First-principles data

rhombohedral NiCrO4 in R-3 by r2SCAN+U+rVV10 -> total magnetic moment per atom 0.0 μB/atom
orthorhombic YP3O9 in C2221 by r2SCAN -> total magnetic moment per atom 0.0 μB/atom
orthorhombic Cu2ZnSiS4 by HSE06 -> total magnetic moment per atom 0.0 μB/atom
cubic Hf3WN6 in Ia-3 by r2SCAN -> total magnetic moment per atom 0.0 μB/atom
tetragonal YTiGe in P4/nmm by PBEsol -> total magnetic moment per atom 0.0 μB/atom
cubic Cs2AgYCl6 in Fm-3m by r2SCAN+rVV10 -> total magnetic moment per atom 0.0 μB/atom
tetragonal Ba40MoGeBi14O16 in I4/mmm by r2SCAN+rVV10 -> total magnetic moment per atom 0.0 μB/atom
monoclinic B5C6N5 in Cm by r2SCAN+rVV10 -> total magnetic moment per atom 0.0 μB/atom
monoclinic GeNb2O7 in C2 by r2SCAN -> total magnetic moment per atom 0.0 μB/atom
BaSn2Te2 in P-3m1 by r2SCAN+rVV10 -> total magnetic moment per atom 0.0 μB/atom
rhombohedral HfPt3 in R-3m by r2SCAN -> total magnetic moment per atom 0.0 μB/atom
monoclinic LiPtAsS2 in P21 by rev-vdW-DF2 -> total magnetic moment per atom 0.0 μB/atom
monoclinic Lu2Hf3S9 in C2/m by r2SCAN+D4 -> total magnetic moment per atom 0.0 μB/atom
orthorhombic Na2CdTe2 in Ibam by r2SCAN+rVV10 -> total magnetic moment per atom 0.0 μB/atom
trigonal ordered Mg0.75Zn0.25Te in P3m1 by r2SCAN+rVV10 -> total magnetic moment per atom 0.0 μB/atom
monoclinic Sc3NiSi3 in C2/m by r2SCAN -> total magnetic moment per atom 0.0 μB/atom
triclinic Ca6La5InGa18O6S36 in P1 by HSE06 -> total magnetic moment per atom 0.0 μB/atom
tetragonal Mg3Sc4O6N2 in I4/mmm by r2SCAN -> total magnetic moment per atom 0.0 μB/atom
cubic Ca15HgO16 in Im-3m by r2SCAN -> total magnetic moment per atom 0.0 μB/atom
tetragonal ZnIn2SiP4 in I-4 by r2SCAN+rVV10 -> total magnetic moment per atom 0.0 μB/atom
orthorhombic AlOI in Pca21 by HSE06+D3 -> total magnetic moment per atom 0.0 μB/atom
monoclinic Mg3WO6 in P21/c by HSE06 -> total magnetic moment per atom 0.0 μB/atom
tetragonal SiS2 by r2SCAN -> total magnetic moment per atom 0.0 μB/atom
monoclinic ordered AlGe0.5Si0.5S3 in Cc by r2SCAN+rVV10 -> total magnetic moment per atom 0.0 μB/atom